ScCuIn2 in Cmcm; GGA-PBEsol; modulus of elasticity in shear 40 GPa; E-modulus 105 GPa
π-ErBO3; r2SCANh; high-frequency dielectric constant ε∞ 3.23; min. optical phonon freq. (Γ point) 86 cm⁻¹; max. Gamma-point phonon frequency (incl. LO/TO splitting) 1238 cm⁻¹
La2Ni4CuSb3 in P-4m2, (103) surface, no spin; r²SCAN; surface formation energy 1.14 J/m2
trigonal Ba3ZnTa2O9 in P-3m1, trigonal; r2SCAN+rVV10; theoretical density 8.00 g/cm^3; signed distance to the hull of all other phases (positive above) -53 meV atom⁻¹; cohesive energy 6.56 eV per atom; vs experiment: density 7.92 g/cm³ (1:2 ordered hexagonal perovskite, theoretical density from lattice parameters)